When IrSi(101)/TeO3(0001) is calculated with r2SCAN+rVV10 with HSE06 band edges (remark: this method failed a lab check: a barrier's change between two metals on one substrate), the hole injection barrier is 3.49 eV.
When Mn2FeGe3 (space group #65) (partner: sapphire(0001), face: (0 0 1)) is calculated with PBEsol, the W_ad on α-Al2O3(0001) (PBEsol) is 1.21 J m⁻².
We ran r2SCAN+rVV10 on YbIn(110) on top of Cu(110) and found that its work of separation (WoS) is 2.83 J m⁻², its shortest nearest-neighbour distance across the interface is 2.70 Å and its Φ(YbIn) − Φ(Cu) is -1.21 eV.
When TaO2(100)/Y2MoO6(110) is calculated with r2SCAN+rVV10 with HSE06 band edges (remark: this method failed a lab check: a barrier's change between two metals on one substrate), the electron injection barrier is 0.374 eV and the hole injection barrier is 2.96 eV.
When TaNi3(010)/InGaAs2(100) [zincblende (110)] is calculated with r2SCAN+rVV10 with HSE06 band edges (remark: this method failed a lab check: a barrier's change between two metals on one substrate), the electron injection barrier is 0.0306 eV and the hole injection barrier is 0.528 eV.
When TiAlN2(001) [rock salt (100)] on top of Ti2InN(10-10) is calculated with r2SCAN+rVV10, the work of separation (WoS) is 1.54 J m⁻², the shortest nearest-neighbour distance across the interface is 2.18 Å and the Φ(TiAlN2) − Φ(Ti2InN) is -2.24 eV.
When Bi2Se3(0001) on NaYS2(0001) is calculated with r2SCAN+rVV10 with HSE06 band edges, the valence band step from NaYS2 to Bi2Se3 is -0.967 eV and the conduction band step from NaYS2 to Bi2Se3 is -3.93 eV.
We ran r2SCAN+rVV10 on PbI2(0001) [4H polytype] on top of Si(111) and found that its shortest nearest-neighbour distance across the interface is 2.80 Å.
When Cs2TeCl6(110) on CuInSe2(110) is calculated with r2SCAN+rVV10 with HSE06 band edges, the valence band step from CuInSe2 to Cs2TeCl6 is -2.38 eV and the conduction band step from CuInSe2 to Cs2TeCl6 is 0.0719 eV.
We ran a dielectric-dependent hybrid + spin-orbit coupling on the interface of SrTi0.25Sn0.75O3 with Sr0.5Ca0.5Zr0.5Hf0.5O3 (substrate: SrTi0.25Sn0.75O3(001)) (remark: this method failed a lab check: barrier for electrons) and found that its conduction band step from SrTi0.25Sn0.75O3 to Sr0.5Ca0.5Zr0.5Hf0.5O3 is 0.987 eV.
We ran r2SCAN+rVV10 on Cs2HgO2(001) on top of cubic SrZrO3(100), fit 4 and found that its work of separation (WoS) is 0.500 J m⁻², its shortest nearest-neighbour distance across the interface is 2.08 Å and its interface dipole is -2.05 eV.
When Ir2HfSi (space group #63) is calculated with r2SCAN, the W_adh with Ni(001) (DFT, r²SCAN) is 3.78 J m⁻², the interface energy γ_int with the (001) face of nickel from r²SCAN is 0.83 J m⁻² and the wetting ratio with the nickel (001) surface calculated using the r²SCAN meta-GGA is 0.74.